Computed values

AlIn3NPAs2 (Pmm2) was studied in revTPSS (remark: doubtful: it includes the strain energy of another functional's geometry), where its energy relative to the composition-weighted average of In4NPAs2 and Al4NPAs2 in their Pmm2 forms equals 28.18 meV/atom. Al3InNPAs2 (Pmm2) was studied in HSE06 (remark: doubtful: it includes the strain energy of another functional's geometry), where its energy relative to the composition-weighted average of In4NPAs2 and Al4NPAs2 in their Pmm2 forms equals -10.78 meV/atom.